First-principles data

## wurtzite ZnO [P63mc], Sc_{Zn}, q = +1, defect density 1×10²⁰ cm⁻³, without phonon-carrier scattering, orientational average
HSE06 (partly with r2SCAN force constants) + T-matrix and Boltzmann transport results
remark: the same calculation in r2SCAN missed its lab check on dopants that give free carriers
lattice thermal conductivity at 300 K (with only the defect's mass change): 52.6 W/(m K)

## cubic W [Im-3m], free-standing [100] NW (diameter 1.7 nm), 45 atoms per period
RPBE on rescaled r2SCAN geometries results
density of states at the Fermi level: 0.813 states/(eV atom)

## bare TiN(100), surface Ti atom (bonded to 5 N, and to N of the adsorbate; 0.1 Å below the adsorbate-free surface's top heavy atom) beside intact adsorbed NH3, coverage 0.86 per nm²
r2SCAN ΔSCF on r2SCAN+rVV10 geometries results
remark: its lab check passed, but had no case like this
core-level Ti 2p3/2 binding-energy shift (relative to the substrate's own line): 0.15 eV
initial-state part of the Ti 2p3/2 shift (relative to the substrate's own line): 0.24 eV
final-state (screening) part of the Ti 2p3/2 shift (relative to the substrate's own line): -0.09 eV

## the aqueous half-reaction [Cu(N2H4)(H2O)5]²⁺ + e⁻ ⇌ [Cu(N2H4)(H2O)2]⁺ + 3 H2O, ligand, in any protonation state: hydrazine
LC-ωPBE-D3(BJ)/SMD//B3LYP-D4 with no outer waters and a literature proton hydration energy results
remark: the same calculation in ωB97M-V/SMD missed its lab check; the method's mean absolute error on like measurements is 0.44 V
standard reduction potential vs SHE: 0.72 V